silicon-I, Al at a substitutional site paired with Te at a substitutional site (AlSi–TeSi), lowest-energy configuration for each charge state by DD-r2SCAN => defect relaxation volume in charge state +1 at E_F = E_VBM 17.6 Å^3, relaxation volume at charge +1, Fermi level at the bottom of the conduction band 14.8 Å^3, ∂E^f/∂ε_biax, (001) plane, tensile ε > 0, q = +1, E_F = VBM -137 meV/%, strain derivative of the defect formation energy for uniaxial stress along [110] (tensile strain positive), charge state +1, E_F at the VBM, minimum over defect orientations -70 meV/%, max ∂E_form/∂ε for [110] uniaxial stress, tension positive, maximum taken over orientations, charge state q = +1, ε_F = VBM -59 meV/%
Ni2Si (space group Pnma), interstitial B, most stable site, B next to 5 Ni and 3 Si by r2SCAN (remark: rough, from a coarse k-mesh) => relaxation volume ΔV_rel 9.2 Å^3
α-aluminium oxide (space group R-3c, no. 167), C at the Al position paired with Y at the Al position (CAl–YAl), lowest-energy configuration for each charge state by HSE06 (remark: not checked against measurements) => defect relaxation volume in charge state +1 at E_F = E_VBM 15.4 Å^3, relaxation volume at charge +1, Fermi level at the bottom of the conduction band 23.7 Å^3, ∂E^f/∂ε_biax, (001) plane, tensile ε > 0, q = +1, E_F = VBM -226 meV/%, strain derivative of the defect formation energy for uniaxial stress along [100] (tensile strain positive), charge state +1, E_F at the VBM, minimum over defect orientations -116 meV/%, max ∂E_form/∂ε for [100] uniaxial stress, tension positive, maximum taken over orientations, charge state q = +1, ε_F = VBM -42 meV/%
monoclinic hafnium dioxide (space group P2_1/c, no. 14), C at the O position paired with W at the Hf position (CO–WHf), lowest-energy configuration for each charge state by r2SCAN (remark: not checked against measurements) => relaxation volume in charge state 0 -0.2 Å^3, formation energy sensitivity to equibiaxial tensile strain in the (001) plane for the defect with charge 0, ∂E_form/∂ε 22 meV/%, ∂E_form/∂ε for [100] uniaxial loading with free lateral relaxation, tensile strain positive, charge 0 6 meV/%
low quartz (silicon dioxide), Ge at the Si position paired with an O vacancy (GeSi–VO), lowest-energy configuration for each charge state by DD-r2SCAN (remark: not checked against measurements) => relaxation volume in charge state 0 -7.3 Å^3, formation energy sensitivity to equibiaxial tensile strain in the (001) plane for the defect with charge 0, ∂E_form/∂ε 30 meV/%, lowest slope of formation energy vs. tensile strain among defect orientations, uniaxial stress along [100], charge 0 2 meV/%, dE_f/dε for uniaxial stress ∥ [100] (ε > 0 in tension, q = 0, max. over orientations) 33 meV/%
rutile SnO2 (space group P42/mnm), Bi on Sn's site, in its lowest form at each charge by HSE06 (remark: not checked against measurements) => defect relaxation volume in charge state +1 at E_F = E_VBM 2.8 Å^3, relaxation volume at charge +1, Fermi level at the bottom of the conduction band 11.6 Å^3, ∂E^f/∂ε_biax, (001) plane, tensile ε > 0, q = +1, E_F = VBM -24 meV/%, linear coefficient of E_f(ε) for uniaxial stress in the [100] direction, ε > 0 in tension, charge state +1, ε_F at the VBM -5 meV/%
Mo2C (space group Pbcn), interstitial O, another low site, O next to 6 Mo and 2 C, 2.04 Å from the nearest ideal Mo site by r2SCAN (remark: rough, from a coarse k-mesh) => relaxation volume ΔV_rel 5.3 Å^3
fcc elemental silver, Mg at a substitutional site paired with a monovacancy (MgAg–VAg), in the lowest-energy configuration along its migration path by PBEsol (remark: this method missed its lab check) => relaxation volume ΔV_rel -4.4 Å^3
cubic zirconium mononitride, S at the Zr position (SZr) by RPBE (remark: not checked against measurements) => relaxation volume ΔV_rel 6.7 Å^3, (dE_f/dε_∥)_min over orientations, (001) biaxial strain, tension positive -161 meV/%, (dE_f/dε_∥)_max over orientations, (001) biaxial strain, tension positive -140 meV/%, strain sensitivity of the defect formation energy under [100] uniaxial tensile stress, signed minimum over orientations -75 meV/%, rate of change of the formation energy with uniaxial-stress tensile strain along [100], highest value over orientations -58 meV/%
carbon (C) (space group Fd-3m, no. 227), N at a substitutional site paired with S at a substitutional site (NC–SC), lowest-energy configuration for each charge state by HSE06 => defect relaxation volume in charge state +1 at E_F = E_VBM 9.1 Å^3, relaxation volume at charge +1, Fermi level at the bottom of the conduction band 10.0 Å^3, ∂E^f/∂ε_biax, (001) plane, tensile ε > 0, q = +1, E_F = VBM -473 meV/%, strain derivative of the defect formation energy for uniaxial stress along [110] (tensile strain positive), charge state +1, E_F at the VBM, minimum over defect orientations -342 meV/%, max ∂E_form/∂ε for [110] uniaxial stress, tension positive, maximum taken over orientations, charge state q = +1, ε_F = VBM -126 meV/%
cuprite dicopper oxide, Zn at the Cu position paired with Zn at the Cu position (ZnCu–ZnCu), lowest-energy configuration for each charge state by r2SCAN (remark: the pair may not be bound; not checked against measurements) => defect relaxation volume in charge state +2 at E_F = E_VBM 1.9 Å^3, relaxation volume at charge +2, Fermi level at the bottom of the conduction band 7.8 Å^3, lowest (most negative or least positive) strain derivative of the formation energy among defect orientations, (001) biaxial tension, charge state +2, Fermi level at the valence band maximum -25 meV/%, biaxial strain coefficient of the defect formation energy ((001) plane, tensile positive), highest value over all orientations, charge state +2, Fermi energy at the valence-band edge 7 meV/%, strain derivative of the defect formation energy for uniaxial stress along [110] (tensile strain positive), charge state +2, E_F at the VBM, minimum over defect orientations -7 meV/%, max ∂E_form/∂ε for [110] uniaxial stress, tension positive, maximum taken over orientations, charge state q = +2, ε_F = VBM 1 meV/%
monoclinic zirconium oxide (space group P2_1/c, no. 14), N at the O position paired with N at the O position (NO–NO), lowest-energy configuration for each charge state by DD-r2SCAN (remark: not checked against measurements) => defect relaxation volume in charge state +4 at E_F = E_VBM 6.1 Å^3, relaxation volume at charge +4, Fermi level at the bottom of the conduction band 7.3 Å^3, ∂E^f/∂ε_biax, (001) plane, tensile ε > 0, q = +4, E_F = VBM -66 meV/%, linear coefficient of E_f(ε) for uniaxial stress in the [100] direction, ε > 0 in tension, charge state +4, ε_F at the VBM 79 meV/%
hexagonal La2O3 (space group P-3m1), interstitial Co, in the lowest form on its migration path by PBEsol (remark: not checked against measurements) => defect relaxation volume in charge state +1 at E_F = E_VBM 6.1 Å^3, relaxation volume at charge +1, Fermi level at the bottom of the conduction band 6.5 Å^3
wurtzite zinc(II) oxide (space group P6_3mc, no. 186), Ag at the Zn position paired with Ga at the Zn position (AgZn–GaZn), lowest-energy configuration for each charge state by r2SCAN (remark: not checked against measurements) => defect relaxation volume in charge state +1 at E_F = E_VBM 7.7 Å^3, relaxation volume at charge +1, Fermi level at the bottom of the conduction band 9.3 Å^3, ∂E^f/∂ε_biax, (001) plane, tensile ε > 0, q = +1, E_F = VBM -127 meV/%, strain derivative of the defect formation energy for uniaxial stress along [100] (tensile strain positive), charge state +1, E_F at the VBM, minimum over defect orientations -58 meV/%, max ∂E_form/∂ε for [100] uniaxial stress, tension positive, maximum taken over orientations, charge state q = +1, ε_F = VBM -17 meV/%
β-gallia, Be at the Ga position paired with S at the O position (BeGa–SO), lowest-energy configuration for each charge state by DD-r2SCAN (remark: not checked against measurements) => defect relaxation volume in charge state +3 at E_F = E_VBM 9.7 Å^3, relaxation volume at charge +3, Fermi level at the bottom of the conduction band 31.3 Å^3, ∂E^f/∂ε_biax, (001) plane, tensile ε > 0, q = +3, E_F = VBM 67 meV/%, linear coefficient of E_f(ε) for uniaxial stress in the [100] direction, ε > 0 in tension, charge state +3, ε_F at the VBM 108 meV/%
rock salt magnesia, Al at the Mg position paired with B at the Mg position (AlMg–BMg), lowest-energy configuration for each charge state by r2SCAN (remark: not checked against measurements) => defect relaxation volume in charge state +1 at E_F = E_VBM -2.1 Å^3, relaxation volume at charge +1, Fermi level at the bottom of the conduction band 7.7 Å^3
alpha-quartz germanium oxide (space group P3_121, no. 152), F at the O position paired with F at the O position (FO–FO), lowest-energy configuration for each charge state by DD-r2SCAN (remark: the pair may not be bound; not checked against measurements) => defect relaxation volume in charge state +2 at E_F = E_VBM -2.8 Å^3, relaxation volume at charge +2, Fermi level at the bottom of the conduction band 12.3 Å^3, ∂E^f/∂ε_biax, (001) plane, tensile ε > 0, q = +2, E_F = VBM 16 meV/%, strain derivative of the defect formation energy for uniaxial stress along [100] (tensile strain positive), charge state +2, E_F at the VBM, minimum over defect orientations -20 meV/%, max ∂E_form/∂ε for [100] uniaxial stress, tension positive, maximum taken over orientations, charge state q = +2, ε_F = VBM 21 meV/%
zircon-type ZrSiO4, N at the O position paired with an O vacancy (NO–VO), in the lowest-energy configuration along its migration path by r2SCAN (remark: a rival form or path lies close; not checked against measurements) => defect relaxation volume in charge state -1 at E_F = E_VBM -0.3 Å^3, relaxation volume at charge -1, Fermi level at the bottom of the conduction band -4.7 Å^3
4H-silicon carbide, Cl at the C position paired with Sc at the Si position (ClC–ScSi), lowest-energy configuration for each charge state by r2SCAN (remark: not checked against measurements) => defect relaxation volume in charge state +2 at E_F = E_VBM 18.8 Å^3, relaxation volume at charge +2, Fermi level at the bottom of the conduction band 19.5 Å^3, ∂E^f/∂ε_biax, (001) plane, tensile ε > 0, q = +2, E_F = VBM -720 meV/%, linear coefficient of E_f(ε) for uniaxial stress in the [100] direction, ε > 0 in tension, charge state +2, ε_F at the VBM -288 meV/%
C-type yttrium(III) oxide, Ti at the Y position (TiY), lowest-energy configuration for each charge state by HSE06 (remark: not checked against measurements) => relaxation volume in charge state 0 -10.5 Å^3
HfSiO4 (space group I41/amd), N on O's site next to a vacancy of O, in the lowest form on its migration path by PBEsol (remark: a rival form or path lies close; not checked against measurements) => defect relaxation volume in charge state -1 at E_F = E_VBM -0.9 Å^3, relaxation volume at charge -1, Fermi level at the bottom of the conduction band -4.5 Å^3
zinc-blende ZnS (space group F-43m), Al on Zn's site next to a vacancy of Zn, in the lowest form on its migration path by r2SCAN (remark: not checked against measurements) => defect relaxation volume in charge state -1 at E_F = E_VBM -9.0 Å^3, relaxation volume at charge -1, Fermi level at the bottom of the conduction band -18.4 Å^3
bixbyite indium sesquioxide (space group Ia-3, no. 206), Hf at the In position paired with Mg at the In position (HfIn–MgIn), lowest-energy configuration for each charge state by HSEsol (remark: not checked against measurements) => defect relaxation volume in charge state +1 at E_F = E_VBM -4.4 Å^3, relaxation volume at charge +1, Fermi level at the bottom of the conduction band 1.2 Å^3
wurtzite gallium(III) nitride, Be at the Ga position paired with a N vacancy (BeGa–VN), lowest-energy configuration for each charge state by r2SCAN (remark: not checked against measurements) => defect relaxation volume in charge state +2 at E_F = E_VBM 3.4 Å^3, relaxation volume at charge +2, Fermi level at the bottom of the conduction band 14.9 Å^3, ∂E^f/∂ε_biax, (001) plane, tensile ε > 0, q = +2, E_F = VBM -150 meV/%, strain derivative of the defect formation energy for uniaxial stress along [100] (tensile strain positive), charge state +2, E_F at the VBM, minimum over defect orientations -63 meV/%, max ∂E_form/∂ε for [100] uniaxial stress, tension positive, maximum taken over orientations, charge state q = +2, ε_F = VBM -25 meV/%
HZO (HfZrO4) (space group Pc, no. 7), Sr at the Hf position paired with Ta at the Hf position (SrHf–TaHf), ordered alloy, lowest-energy configuration for each charge state by HSE06 (remark: not checked against measurements) => defect relaxation volume in charge state -2 at E_F = E_VBM 13.3 Å^3, relaxation volume at charge -2, Fermi level at the bottom of the conduction band 9.8 Å^3
BN (space group F-43m), Mg on B's site next to a vacancy of N, in its lowest form at each charge by HSE06 (remark: not checked against measurements) => defect relaxation volume in charge state -1 at E_F = E_VBM 6.1 Å^3, relaxation volume at charge -1, Fermi level at the bottom of the conduction band 5.6 Å^3, lowest (most negative or least positive) strain derivative of the formation energy among defect orientations, (001) biaxial tension, charge state -1, Fermi level at the valence band maximum -300 meV/%, biaxial strain coefficient of the defect formation energy ((001) plane, tensile positive), highest value over all orientations, charge state -1, Fermi energy at the valence-band edge -121 meV/%, strain derivative of the defect formation energy for uniaxial stress along [110] (tensile strain positive), charge state -1, E_F at the VBM, minimum over defect orientations -209 meV/%, max ∂E_form/∂ε for [110] uniaxial stress, tension positive, maximum taken over orientations, charge state q = -1, ε_F = VBM -38 meV/%
sphalerite-type cadmium telluride, Na at the Cd position paired with a Cd vacancy (NaCd–VCd), lowest-energy configuration for each charge state by DD-r2SCAN (remark: not checked against measurements) => defect relaxation volume in charge state -1 at E_F = E_VBM -17.9 Å^3, relaxation volume at charge -1, Fermi level at the bottom of the conduction band -31.3 Å^3, lowest (most negative or least positive) strain derivative of the formation energy among defect orientations, (001) biaxial tension, charge state -1, Fermi level at the valence band maximum -3 meV/%, biaxial strain coefficient of the defect formation energy ((001) plane, tensile positive), highest value over all orientations, charge state -1, Fermi energy at the valence-band edge 99 meV/%, strain derivative of the defect formation energy for uniaxial stress along [110] (tensile strain positive), charge state -1, E_F at the VBM, minimum over defect orientations -2 meV/%, max ∂E_form/∂ε for [110] uniaxial stress, tension positive, maximum taken over orientations, charge state q = -1, ε_F = VBM 83 meV/%
diamond-cubic germanium, Au at a substitutional site (AuGe), lowest-energy configuration for each charge state by DD-r2SCAN (remark: the spin is unsure) => defect relaxation volume in charge state -1 at E_F = E_VBM 4.1 Å^3, relaxation volume at charge -1, Fermi level at the bottom of the conduction band -3.7 Å^3, lowest (most negative or least positive) strain derivative of the formation energy among defect orientations, (001) biaxial tension, charge state -1, Fermi level at the valence band maximum -161 meV/%, biaxial strain coefficient of the defect formation energy ((001) plane, tensile positive), highest value over all orientations, charge state -1, Fermi energy at the valence-band edge 44 meV/%, strain derivative of the defect formation energy for uniaxial stress along [110] (tensile strain positive), charge state -1, E_F at the VBM, minimum over defect orientations -79 meV/%, max ∂E_form/∂ε for [110] uniaxial stress, tension positive, maximum taken over orientations, charge state q = -1, ε_F = VBM 21 meV/%
bromellite (beryllia), Na at the Be position paired with a Be vacancy (NaBe–VBe), in the lowest-energy configuration along its migration path by HSE06 (remark: the pair may not be bound; not checked against measurements) => defect relaxation volume in charge state -3 at E_F = E_VBM 19.7 Å^3, relaxation volume at charge -3, Fermi level at the bottom of the conduction band -4.3 Å^3
zinc blende SiGe, Mn interstitial (Mn_i), ordered alloy, lowest-energy configuration along the migration path by r2SCAN (remark: not checked against measurements) => relaxation volume in charge state 0 5.0 Å^3
wurtzite aluminum nitride, Hf at the Al position paired with Y at the Al position (HfAl–YAl), lowest-energy configuration for each charge state by HSE06 (remark: not checked against measurements) => defect relaxation volume in charge state -1 at E_F = E_VBM 22.7 Å^3, relaxation volume at charge -1, Fermi level at the bottom of the conduction band 15.7 Å^3, ∂E^f/∂ε_biax, (001) plane, tensile ε > 0, q = -1, E_F = VBM -683 meV/%, strain derivative of the defect formation energy for uniaxial stress along [100] (tensile strain positive), charge state -1, E_F at the VBM, minimum over defect orientations -248 meV/%, max ∂E_form/∂ε for [100] uniaxial stress, tension positive, maximum taken over orientations, charge state q = -1, ε_F = VBM -240 meV/%
zinc blende ZnSe, Fe at the Zn position (FeZn), lowest-energy configuration for each charge state by HSE06 (remark: not checked against measurements) => relaxation volume in charge state 0 1.8 Å^3, formation energy sensitivity to equibiaxial tensile strain in the (001) plane for the defect with charge 0, ∂E_form/∂ε -6 meV/%, ∂E_form/∂ε for [110] uniaxial loading with free lateral relaxation, tensile strain positive, charge 0 -3 meV/%